Calculations on COF2 on hydroxylated α-cristobalite SiO2(101) with 4.9 Q3 silanols per nm² (coverage 0.61 per nm², intact) with r2SCAN+rVV10 (remark: at best metastable, as a reacted form is lower in r2SCAN+rVV10) yield a minimum H-bond length, surface O-H···O (H···acceptor distance) of 1.96 Å, a maximum change in C–F bond length upon adsorption of -0.014 Å and a maximum change in C–O bond length upon adsorption of 0.012 Å.